Q: What does PBEsol give for the (101) surface of KHf2N3 [I4/mmm]?
A: The ionization potential is 3.2 eV.